DFT results

* Ga3Al3P5As (P3m1): GFN1-xTB (tight binding) Voigt–Reuss–Hill shear modulus 36.58 GPa, E_VRH 92.86 GPa, stiffness matrix element C11 121.2 GPa, stiffness matrix element C12 46.99 GPa, stiffness matrix element C13 31.89 GPa, stiffness matrix element C33 139.8 GPa